{"formula": "In3BP3As", "sg": "R3m, rhombohedral", "xc": "r2SCAN", "formation energy per atom [eV/atom]": -0.05}